Simulation summary

crystal	space group	method	result
Zn2Ga4Sn	C2/m	r2SCAN meta-GGA	quadrupole coupling size (Ga) 18.4 MHz; highest NQR line (Ga) 9.21 MHz; field gradient Vzz (Sn) -3.67 ×10²¹ V/m²; field gradient's asymmetry (Sn) 0.90
HfTi2NiPd3As4	Pm	r2SCAN meta-GGA	quadrupole coupling size (Ni) 7.14 MHz; highest NQR line (Ni) 3.97 MHz
Rb2UO2Cl4	C2/m	r²SCAN+rVV10	quadrupole coupling size (Cl) 11.9 MHz; highest NQR line (Cl) 6.39 MHz
LaBiS3	P21/m	r²SCAN+rVV10	quadrupole coupling size (Bi) 130 MHz; highest NQR line (Bi) 21.6 MHz
ThHTeBr	R3m	r²SCAN+rVV10	quadrupole coupling size (Br) 7.86 MHz; highest NQR line (Br) 3.93 MHz
C2H10Ga2Ge4N2O12	P-1	r²SCAN+rVV10	quadrupole coupling size (Ga) 13.5 MHz; highest NQR line (Ga) 6.94 MHz; field gradient Vzz (C) 3.63 ×10²¹ V/m²; field gradient's asymmetry (C) 0.42
Sc2Ga5Al	Pbam	r2SCAN meta-GGA	quadrupole coupling size (Al) 6.84 MHz; highest NQR line (Al) 2.05 MHz
MnCo2Pt9	P4/mmm	r2SCAN meta-GGA	quadrupole coupling size (Co) 2.85 MHz; highest NQR line (Co) 0.611 MHz
ordered SrMg0.5Zn0.5Ag	Ibam	r2SCAN meta-GGA	quadrupole coupling size (Mg) 1.74 MHz; highest NQR line (Mg) 0.481 MHz; field gradient Vzz (Ag) 2.52 ×10²¹ V/m²; field gradient's asymmetry (Ag) 0.11; field gradient Vzz (Zn) 0.68 ×10²¹ V/m²; field gradient's asymmetry (Zn) 0.04
InHfSbO6	P-31c	r2SCAN meta-GGA	quadrupole coupling size (Hf) 1683 MHz; highest NQR line (Hf) 361 MHz; field gradient Vzz (Sb) 3.46 ×10²¹ V/m²; field gradient's asymmetry (Sb) 0.00; quadrupole coupling size (Sb) 45.4 MHz; highest NQR line (Sb) 13.6 MHz
SrCa2PdO5	Immm	r2SCAN meta-GGA	quadrupole coupling size (Ca) 2.78 MHz; highest NQR line (Ca) 0.583 MHz
LaMgB5O10	P21/c	r2SCAN meta-GGA	quadrupole coupling size (Mg) 9.30 MHz; highest NQR line (Mg) 2.71 MHz
C14H4N2O8Zn2	P42/mnm	r²SCAN+rVV10	quadrupole coupling size (N) 3.49 MHz; highest NQR line (N) 2.86 MHz; field gradient Vzz (H) 2.91 ×10²¹ V/m²; field gradient's asymmetry (H) 0.05; quadrupole coupling size (H) 0.201 MHz; highest NQR line (H) 0.153 MHz
Y5Cu2Al	I4/mcm	r2SCAN meta-GGA	quadrupole coupling size (Al) 2.37 MHz; highest NQR line (Al) 0.711 MHz
La3ZnGa	Cmcm	r2SCAN meta-GGA	quadrupole coupling size (Ga) 2.52 MHz; highest NQR line (Ga) 1.27 MHz
La4NiRu2	Fdd2	r2SCAN meta-GGA	quadrupole coupling size (Ru) 106 MHz; highest NQR line (Ru) 31.7 MHz
BaAuGa2	R-3m	r2SCAN meta-GGA	quadrupole coupling size (Ga) 8.24 MHz; highest NQR line (Ga) 4.12 MHz
Tl2CuGeBr5	Cmc21	r²SCAN+rVV10	quadrupole coupling size (Ge) 21.5 MHz; highest NQR line (Ge) 3.57 MHz
BaCuF4	Cmc21	r2SCAN meta-GGA	quadrupole coupling size (Cu) 114 MHz; highest NQR line (Cu) 57.3 MHz
Cs2MnBr5	P4/mmm	r²SCAN+U+rVV10	quadrupole coupling size (Mn) 11.1 MHz; highest NQR line (Mn) 3.33 MHz
Ca4ZnGa2	R-3m	r2SCAN meta-GGA	quadrupole coupling size (Ga) 3.75 MHz; highest NQR line (Ga) 1.88 MHz
NiSb3	Im-3	r2SCAN meta-GGA	quadrupole coupling size (Sb) 132 MHz; highest NQR line (Sb) 35.7 MHz
pseudo-scheelite CsReO4	-	r2SCAN meta-GGA	quadrupole coupling size (Re) 24.9 MHz; highest NQR line (Re) 6.86 MHz
CuPt-ordered In0.5Ga0.5P	R3m	r2SCAN meta-GGA	quadrupole coupling size (Ga) 5.90 MHz; highest NQR line (Ga) 2.95 MHz